polar orthorhombic (Pca21) Hf0.5Zr0.5O2 with uncompensated vacancies on 3.12% of the O sites, clamped to the polar phase's (001) plane at -2% biaxial strain, in its own lowest orientation, one quasi-random Hf16Zr16O62 cell
functional: HSE06 on r2SCAN+rVV10 geometries
remark: not checked against measurements
energy relative to the polar Pca21 film: -24.3 meV per formula unit

θ-Al2O3 (space group C2/m), Hf on Al's site next to Mg on Al's site, charge +1, spin 1/2, on the Al site with 6 O at a mean 1.93 Å and the Al site with 6 O at a mean 1.93 Å, about C1 symmetry, nucleus: Hf with 6 O at 1.96 to 2.16 Å, part of the defect, 4.69 Å from the atom with the most spin
functional: hybrid DFT (HSE06)
remark: HSE06, which gave the structure, may spread the hole too far; the isotropic part lacks core polarization
principal ¹⁷⁷Hf hyperfine value (smallest in size): -0.08 MHz
principal ¹⁷⁷Hf hyperfine value (middle in size): -0.16 MHz
principal ¹⁷⁷Hf hyperfine value (largest in size): -0.18 MHz

Rh2 cluster on H-terminated Si(111) (one H per top Si atom), lowest-energy configuration found, surface reaction allowed
functional: DFT (PBEsol)
remark: the same calculation in r2SCAN+rVV10 missed its lab check; an atom lies within the surface; the lowest form lies wholly beneath the top layer; it reacts with the surface, and a lower structure may well be missing
binding energy per atom against isolated adatoms (positive if bound): 0.37 eV
energy per atom relative to the bulk metal: 0.42 eV

the aqueous oxidation of the Ge-H bond of GeH2(SiH3)-H (a cluster model of SiGe) by H2SO5, 3 further explicit waters, etchant at 1 mol/L, its parts already together, one-step oxidation
functional: r2SCAN-D4/SMD//B3LYP-D4
remark: this method missed its lab check; B3LYP-D4 and ωB97M-V disagree, so the saddle may be misplaced; ωB97M-V's barriers for Ge and SiGe are far above those from measured etch rates
Gibbs energy barrier at 25 °C (largest rise from the reactants or any minimum reached first): 73.7 kJ/mol
log10 of the Eyring rate per bond in s⁻¹ (25 °C, 1 mol/L of preassociated etchant): -0.1

interstitial H in amorphous Sn-Zn oxide (Sn:Zn = 1:2), mean over samples
functional: DFT (r2SCAN)
remark: a learned potential made the glass; not checked against measurements; the RPA puts such levels lower in energy; some of its traps are shallow in r2SCAN, and may ionise in a larger cell
transition level below conduction band (+1/-1, between each charge's most stable site): -0.58 eV

reaction HF* → F* + H* on Si-terminated IrSi(011) (axes b < a < c) precovered with 10.2 F per nm², lateral cell area: 1.57 nm²
functional: rev-vdW-DF2
remark: this method missed its lab check on clean surfaces' barriers; the layer has a lower arrangement that the search missed; the surface itself rearranges; counts from the reactant's rearranged layer; the search may have missed a lower arrangement of the layer; may include a further rebuilding of the surface
energy of the transition state relative to the gas-phase reactant: 0.52 eV
energy of the transition state less that on the clean surface, both relative to the gas: 0.69 eV

aqueous oxidation of the Ge-Si bond of Ge(OH)-Si at a corner of a ten-atom cage cut from silicon and capped with H, as on a (111) face, with Si elsewhere (a cluster model of SiGe) by HO2⁻, 3 extra explicit H2O, [etchant] = 1 M, multistep oxidation pathway
functional: LC-ωPBE-D3(BJ)/SMD//B3LYP-D4
remark: this method missed its lab check; ωB97M-V's barriers for Ge and SiGe are far above those from measured etch rates
Gibbs energy barrier at 25 °C (largest rise from the reactants or any minimum reached first): 62.1 kJ/mol
log10 of the Eyring rate per bond in s⁻¹ (25 °C, 1 mol/L of etchant): 1.9

N vacancy near the interface of SiO2 on Si3N4 (model 2), interface 2, depth 4.9 Å into a-Si₃N₄, 3 silicon neighbors
functional: hybrid DFT (HSE06)
remark: one site in one model; a metastable level; the glass itself may hold the carrier; not converged with the cell's size; this method missed its lab check; includes rebonding
vertical level above valence band of amorphous Si3N4 (charge -2 to -1): 2.13 eV
relaxation energy after the vertical transition (charge -2 to -1): 2.01 eV
mass-weighted displacement ΔQ between the charge states (-1/-2): 9.9 amu^½ Å

quartz (silicon dioxide) (space group No. 154), Cd-for-Si substitution, charge -1, spin 1/2, about C1 symmetry, nucleus: O with 1 Si at 1.57 Å and 1 Cd at 2.05 Å, 2.97 Å from the atom with the most spin
functional: r2SCAN on HSE06 geometries
remark: in a test radical the isotropic part was over 25% off the all-electron value
isotropic ¹⁷O hyperfine coupling a: -13.3 MHz
axial ¹⁷O hyperfine coupling b (A∥ = a + 2b): -15.1 MHz

SiC (polytype 4H, P63mc) with 7.6×10²⁰ cm⁻³ of Cd impurities at 1.56% occupancy of the C sublattice, neutral impurity under periodic boundary conditions, hexagonal-layer site surrounded by 4 Si, site-symmetry group 3m, cell held at the undoped r2SCAN lattice, without spin-orbit coupling
functional: TASK on r2SCAN geometries
remark: not checked against measurements
shift of the valence band edge on doping (aligned at the host's cores): -0.103 eV
spectral weight kept by the valence band edge: 87 %
share of the valence band edge on Cd: 0.4 %
spin splitting of the valence band edge (minority minus majority): 0.020 eV
shift of the conduction band edge on doping (aligned at the host's cores): 0.052 eV
spectral weight kept by the conduction band edge: 88 %

interstitial H near the interface of HfO2 on Ge(001), 2.3 Å into the Ge from interface 2, the lower (001) face of Ge against HfO2, bonded to 2 Ge at charge +1, bonded to 1 Ge at charge -1
functional: hybrid DFT (HSE06)
remark: one site in one model; one charge is only metastable; its depth differs with its charge; this method missed its lab check
transition level above valence band of amorphous HfO2 (0/-1): 0.88 eV
transition level below conduction band of amorphous HfO2 (0/-1): 4.67 eV

H₃PO₄-induced splitting of Si(OSiH₃)F₂-OSiH₃ (SiO₂ model cluster) at its Si–O bond under aqueous conditions, 1 extra explicit H2O, 1 M etchant, associative mechanism
functional: B3LYP-D4/C-PCM
remark: this method missed its lab check
Gibbs energy rise at 25 °C (between the two points that set ωB97M-V's barrier): 57.0 kJ/mol

reaction TiCpCl3* → TiCl3* + (Cp)* on Al-terminated Al3Ti(110) precovered with 5.0 C2H5 per nm², lateral cell area: 1.4 nm²
functional: RPBE//rev-vdW-DF2
remark: the program warned about an electronic state; the layer rearranges into a higher form than its reference, and a lower one may exist; a lower path, on which other bonds change too, may exist; the reactant is unbound in this method, so this means little
activation barrier from the adsorbed reactant: 4.88 eV

a 6-atom Ru cluster on hydroxylated monoclinic HfO2(-111), with 2.3 terminal OH and 2.3 bridging OH per nm², unreacted with the surface
functional: HSE06+D3(BJ)//r2SCAN+rVV10
remark: the same calculation in r2SCAN+rVV10 missed its lab check; rests on an intact structure that is metastable against reacting with the surface; the program warned about an electronic state; the flat form may be barely stable, or a saddle; the flat form isn't level
energy of the heaped or upright form less the flat-lying form: -2.56 eV

bare GaN(10-10), surface N atom (bonded to 3 Ga, and to Si of the adsorbate; level with the adsorbate-free surface's top heavy atom; one of 2 alike) beside reacted Si2H6 (split into H4Si2 (on N) and 2 × H (on Ga)), coverage 1.01 per nm²
functional: HSE06 ΔSCF on r2SCAN+rVV10 geometries
remark: its lab check passed, but had no case like this; other products may be lower
core-level N 1s binding energy (from the vacuum level of the adsorbate-free surface, calibrated to one measured line): 402.44 eV
core-level N 1s binding-energy shift (relative to the substrate's own line): 0.65 eV

amorphous InGaZnO_x (In/Ga/Zn molar ratio 3/2/1), In atom (bonded to 5 O; to 6 O without the defect; 2.40 Å from the defect) at an O vacancy holding one H (charge -1; as H on metal; the missing O was bonded to 1 In, 1 Ga and 2 Zn; nearest metals Ga at 1.8 Å, Zn at 2.1 Å, In at 2.4 Å, Zn at 2.7 Å and Ga at 3.2 Å)
functional: DFT (r2SCAN)
remark: not checked against measurements; a learned potential made the glass; it may ionize in a larger cell; metals trap two of the electrons, and in HSE06 such forms are almost never as stable as charge +1; without the cell's charged background, about 0.2 eV higher per unit of positive charge; with the core hole its sign may differ
initial-state In 1s binding-energy shift (relative to its element's mean in the defect-free film): 0.25 eV
initial-state In 1s binding-energy shift (relative to the same atom without the defect): 0.55 eV

cation–anion codoped Pca2₁ ZrO₂ (Sc on 6.25% of cation sites, Cl on 3.12% of anion sites), fully relaxed, one Zr₃₀Sc₂O₆₂Cl₂ SQS, uniform shift-across (SA) switching path through Pbcm, O passing through the cation planes
functional: HSE06 on r2SCAN+rVV10 geometries
remark: not checked against measurements
switching barrier: 136.1 meV per formula unit

rutile GeO2 (space group P42/mnm), Al on Ge's site next to Si on Ge's site, charge -1, C2v symmetry, atom: the defect's Al, with 6 O as neighbours
functional: DFT (r2SCAN)
on-site force constant (stiffest axis, with all other atoms held): 25.6 eV/Å²
on-site force constant (middle axis, with all other atoms held): 17.1 eV/Å²
on-site force constant (softest axis, with all other atoms held): 16.4 eV/Å²

amorphous In-Zn oxide (In:Zn = 5:1), In atom (neighbours O at 2.13, 2.20, 2.23, 2.23, 2.28 and 2.39 Å; nearest metal Zn at 2.87 Å; 2.4 Å from the defect) at an O vacancy (charge +2; the missing O was bonded to 4 In; nearest metals In at 1.8 Å, In at 2.4 Å, In at 2.9 Å, In at 3.0 Å and Zn at 3.2 Å)
functional: LAK ΔSCF on r2SCAN geometries
remark: not checked against measurements; a learned potential made the glass; without the cell's charged background, about 0.2 eV higher per unit of positive charge
core-level In 3d binding-energy shift (relative to its element's mean in the defect-free film): 0.30 eV

homogeneous gas-phase protolytic reaction between SiCl₂(CH₃)₂ and HCl producing SiCl₃CH₃ and CH₄
functional: PBE0-D3(BJ)//ωB97X-D3(BJ)
remark: the same calculation in ωB97M-V missed its lab check on activation energies
activation enthalpy at 298 K (from separated reactants, singlet path): 168.8 kJ/mol

clean Pd(111), Si atom (in ClSi; bonded to Cl, and to 3 Pd of the surface) of reacted Si2Cl6 (split into Cl3Si (on Pd), 2 × Cl (on Pd) and ClSi (on Pd)), adsorbate coverage of 0.95 per nm²
functional: r2SCAN+rVV10
remark: other products may be lower
bond length Si-Cl: 2.02 Å
shortest bond length Si-Pd (to the surface): 2.21 Å
longest bond length Si-Pd (to the surface): 2.27 Å
height above the adsorbate-free surface's top heavy atom: 1.6 Å

bare surface of amorphous InGaZnO₄, loss peak (mostly the antisymmetric deformation of CH3 bonded to Al) in the infrared difference spectrum (after less before, reacting groups only, field normal to the surface, 20 cm-1 line width) of the step AlMe2* → AlMe* + Me* (earlier: AlMe3 monomer dissociates at its bond to Me), A_cell = 1.2 nm²
functional: r2SCAN+rVV10
remark: not checked against measurements; one small patch, and a learned potential made the glass; the product may have lower forms
infrared intensity lost (per cell, as that of one line of the same height): 2.0 km/mol

iridium dioxide (IrO₂) (space group No. 136), Si-for-Ir substitution, chemical potentials bounded by the elemental phases or spontaneous vacancy formation, competing compounds not considered
functional: DFT (r2SCAN)
remark: not checked against measurements
solution energy (Ir-rich, Si from bulk Si): -4.65 eV
solution energy (O-rich, Si from bulk Si): -7.51 eV

post-reactive complex in the gas-phase reaction of Pt(CH₂CHCH₂)₂ with CH₃SH to give Pt(CH₂CHCH₂)(CH₃S) and CH₃CHCH₂, in the singlet electronic state
functional: ωB97M-V//ωB97X-D3(BJ)
remark: not checked against measurements
enthalpy at 298 K relative to the separated reactants: -91.8 kJ/mol

rhodium aluminide (RhAl) (space group No. 221), Na-for-Rh substitution, chemical potentials bounded by the elemental phases or spontaneous vacancy formation, competing compounds not considered
functional: RPBE on r2SCAN geometries
remark: not checked against measurements
solution energy (Rh-rich, Na from bulk Na): 3.52 eV
solution energy (Al-rich, Na from bulk Na): 1.93 eV

a single Cr adatom on Ag(100)
functional: transition-state theory on PBEsol with r2SCAN+rVV10's prefactor
remark: the same calculation in r2SCAN+rVV10 missed its lab check on barriers
rate per path of hopping in the easiest direction (25 °C): 2300 s⁻¹
rate per path of hopping in the easiest direction (100 °C): 160000 s⁻¹
rate per path of hopping in the easiest direction (250 °C): 2.1e+07 s⁻¹
rate per path of hopping in the easiest direction (400 °C): 3e+08 s⁻¹

titanium (Ti) (space group No. 194), free-standing (101̄1) nanofilm (thickness 0.45 nm), 4 atomic layers thick, both Ti surface layers 0.37 Å above the subsurface layer as cut, current in the [12̄10] direction at 300 K
functional: RPBE on rescaled r2SCAN geometries
remark: not checked against measurements; very sensitive to the Fermi level
ballistic conductance per width (Fermi level shifted by -0.2 eV): 1.74 G₀/nm
ballistic conductance per width (Fermi level shifted by -0.1 eV): 1.03 G₀/nm
ballistic conductance per width (Fermi level shifted by +0.1 eV): 1.37 G₀/nm
ballistic conductance per width (Fermi level shifted by +0.2 eV): 3.28 G₀/nm

amorphous InGaZnO_x (In/Ga/Zn molar ratio 2/3/1), Ga atom (bonded to 5 O; 3.88 Å from the defect) at an O vacancy holding one H (charge +1; as H on metal; the missing O was bonded to 1 In, 1 Ga and 2 Zn; nearest metals Zn at 1.9 Å, Zn at 2.0 Å, Ga at 2.1 Å, In at 2.4 Å and In at 3.3 Å)
functional: DFT (r2SCAN)
remark: not checked against measurements; a learned potential made the glass; without the cell's charged background, about 0.2 eV higher per unit of positive charge; with the core hole its sign may differ
initial-state Ga 1s binding-energy shift (relative to its element's mean in the defect-free film): 0.26 eV
initial-state Ga 1s binding-energy shift (relative to the same atom without the defect): 0.06 eV

O vacancy near the amorphous HfO₂/amorphous Al₂O₃ interface, interface 1, depth 3.0 Å into a-Al₂O₃, 3 aluminum neighbors
functional: TASK
remark: one site in one model; a lower structure may be missing; the same calculation in HSE06 missed its lab check
transition level above valence band of amorphous HfO2 (+2/0): 3.91 eV

amorphous InGaZnO_x (In/Ga/Zn molar ratio 1/4/1), Ga atom (bonded to 4 O; 3.41 Å from the defect) at interstitial H (charge +1; as a hydroxyl; nearest metals Ga at 2.4 Å, Ga at 2.4 Å, Ga at 2.8 Å, Zn at 3.0 Å and Ga at 3.1 Å)
functional: LAK on r2SCAN geometries
remark: such values missed their lab check; a learned potential made the glass
quadrupole coupling C_Q of ⁷¹Ga: 21.7 MHz

amorphous InGaZnO_x (In/Ga/Zn molar ratio 2/1/3), mean spectrum of 56 random O atoms, no defects present, broadening width 1 eV, energy scale anchored to the peak measured in ZnO
functional: LAK with a full core hole on r2SCAN geometries
remark: not checked against measurements; a learned potential made the glass
peak cross-section of the O K-edge absorption (the only peak): 0.92 Mb

Ge(100)-2×1 with the dangling bond of every dimer atom saturated by one H, etch step (*Ge)2(*GeH)GeH + HF(g) → (*Ge)2GeHF + *GeH2 (HF breaking the Ge-Ge dimer bond), 1.28 nm² slab model
functional: rev-vdW-DF2//r2SCAN+rVV10
remark: r2SCAN+rVV10 missed its lab check on barriers
activation barrier (from the adsorbed state): 1.28 eV